We ran r2SCAN+rVV10 on a freestanding (0001)-oriented film of wurtzite ZnO (P63mc, 6 cation layers thick) (3 H⁺ on the negative surface balanced by as many OH⁻ on the positive surface, adsorbed in a 36 Å² (2×2) cell) (remark: not checked against measurements; unsure, as the film's gap is nearly or fully closed in r2SCAN+rVV10; sensitive to the arrangement of H) and found that its vacuum level of the positively polarized surface relative to the negatively polarized surface is 2.04 eV.

When a free-standing (100) film of 6 cation layers cut from polar orthorhombic (Pca21) Hf0.5Zr0.5O2 (polar axis c, Hf and Zr in alternate planes, with 2 H2O taken up on each face per 26 Å² cell) is calculated with LDA on r2SCAN+rVV10 geometries (remark: not checked against measurements; sensitive to the arrangement of H), the vacuum level of the positively polarized surface relative to the negatively polarized surface is -0.33 eV.

When a freestanding (0001)-oriented film of wurtzite AlN (P63mc, 2 cation layers thick) ((2×2) surface cell of 33 Å², F⁻ added to the positive face and H⁺ to the negative face, 3 of each) is calculated with LDA on r2SCAN+rVV10 geometries (remark: not checked against measurements; sensitive to the arrangement of H), the vacuum level of the positively polarized surface relative to the negatively polarized surface is 3.12 eV.